CsRbC2O4(130) (P21/c, monoclinic) by r²SCAN+rVV10 → surface energy 0.33 J/m2